DFT results

compound, symmetry, system, method, result, observed
CaMnSb2, P4/nmm, -, r2SCAN, density 5.38 g/cm³; energy above competing phases -20 meV/atom; cohesive energy 3.30 eV/atom; states at Fermi level 0.17 per eV per atom, "CaMnSb2 (SrZnSb2 type, Pnma): density 5.43 g/cm³ (single crystal, X-ray density, X-ray diffraction)"
Ca5Rh9B2Bi2, P-6m2, -, r2SCAN, density 8.23 g/cm³; energy above competing phases 1 meV/atom; cohesive energy 4.84 eV/atom; states at Fermi level 0.53 per eV per atom, -
gamma''-FeN, -, -, PBE, density 6.16 g/cm³; energy above competing phases -88 meV/atom; cohesive energy 5.23 eV/atom; states at Fermi level 0.63 per eV per atom, -
V2O5, I213, spin polarisation off, r2SCAN, density 2.20 g/cm³; cohesive energy 5.77 eV/atom, "V2O5 (Pmmn): density 3.357 g/cm³, cohesive energy 5.68 eV per atom (atomization enthalpy at 298 K, from measured heats, thermochemical cycle)"
B3P3N8, Pm, -, r2SCAN, density 3.40 g/cm³; energy above competing phases 165 meV/atom; cohesive energy 5.46 eV/atom, -
CaB2S4, I-4, -, r2SCAN, density 2.53 g/cm³; energy above competing phases 64 meV/atom; cohesive energy 4.75 eV/atom, -
Rh4Pt4B, I4/mmm, -, PBE, density 15.66 g/cm³; energy above competing phases 54 meV/atom; cohesive energy 5.75 eV/atom; states at Fermi level 1.91 per eV per atom, -
perovskite YFeO3, -, -, PBE, density 5.61 g/cm³; energy above competing phases 31 meV/atom; cohesive energy 6.12 eV/atom, "density 5.667 g/cm³ (perovskite, from unit-cell volume)"
Ac2NiPdO6, C2/m, -, r2SCAN+U, density 9.29 g/cm³; energy above competing phases -50 meV/atom, -
Ti4F9, Pm-3m, -, r2SCAN+U, density 4.29 g/cm³; energy above competing phases 197 meV/atom; states at Fermi level 0.78 per eV per atom, -
LiHfCo2H6, Fm-3m, -, r2SCAN, density 7.42 g/cm³; cohesive energy 3.41 eV/atom; states at Fermi level 0.19 per eV per atom, -
KNbF6, Fm-3m, -, r2SCAN, density 2.17 g/cm³; energy above competing phases 14 meV/atom; cohesive energy 4.96 eV/atom, -
SrNiSi2O6, I4/m, -, r2SCAN+U, density 3.70 g/cm³, -
CoMnPt2O6, Cmmm, -, r2SCAN, density 9.23 g/cm³; energy above competing phases 199 meV/atom; cohesive energy 4.66 eV/atom; states at Fermi level 0.30 per eV per atom, -
BaIn2P2, P63/mmc, -, r2SCAN, density 5.06 g/cm³; energy above competing phases -14 meV/atom; cohesive energy 3.49 eV/atom, -
MnFe2S4, Imma, -, r2SCAN, density 3.93 g/cm³; cohesive energy 4.19 eV/atom; states at Fermi level 0.36 per eV per atom, -
V4FePd5, P4/m, -, r2SCAN, density 9.25 g/cm³; cohesive energy 4.61 eV/atom; states at Fermi level 0.976 per eV per atom, -
FeReN2, P63/mmc, -, r2SCAN, density 11.33 g/cm³; cohesive energy 5.30 eV/atom; states at Fermi level 0.433 per eV per atom, -
SrMg4PbSb2, R-3m, no spin, r2SCAN, density 4.56 g/cm³; cohesive energy 2.72 eV/atom, -
LaSbAs, P4/nmm, -, r2SCAN+rVV10, density 6.78 g/cm³; cohesive energy 4.41 eV/atom; states at Fermi level 0.88 per eV per atom, -
NdRh2As2, P4/nmm, -, r2SCAN, density 9.15 g/cm³; energy above competing phases 9 meV/atom; states at Fermi level 0.55 per eV per atom, -
Ta2Ni, Fddd, -, PBE, density 14.78 g/cm³; energy above competing phases 18 meV/atom; cohesive energy 7.24 eV/atom; states at Fermi level 1.16 per eV per atom, -
Tl3SbTeSe2, P21, -, r2SCAN+rVV10, density 7.64 g/cm³; energy above competing phases 13 meV/atom; cohesive energy 2.90 eV/atom, -
RbSrBi, P-62m, -, r2SCAN+rVV10, density 4.95 g/cm³; cohesive energy 2.56 eV/atom, -
K10Pd2S7, P-1, -, r2SCAN+rVV10, density 2.60 g/cm³; cohesive energy 3.18 eV/atom, -
RbKO, R-3m, -, vdW-DF3-opt2, density 3.04 g/cm³; energy above competing phases 29 meV/atom, -
Ca2MnSbO6, P21/c, -, r2SCAN, density 5.04 g/cm³, -
12R-BaFeO3, R-3m, -, r2SCAN, density 6.16 g/cm³; energy above competing phases -69 meV/atom; cohesive energy 5.31 eV/atom, BaFeO3 (perovskite type): density 6.303 g/cm³ (X-ray cell volume)
TiCo3B2, P6/mmm, spin polarisation off, PBE, density 6.96 g/cm³; cohesive energy 5.94 eV/atom; states at Fermi level 0.67 per eV per atom, -
NiCrF6, R-3, -, r2SCAN+U, density 4.00 g/cm³; energy above competing phases -31 meV/atom, -
CuCrF6, P21/c, -, r2SCAN+U, density 4.24 g/cm³; energy above competing phases 11 meV/atom, -
Mn2Tc3O8, R3m, -, r2SCAN+U, density 5.75 g/cm³; energy above competing phases 86 meV/atom, -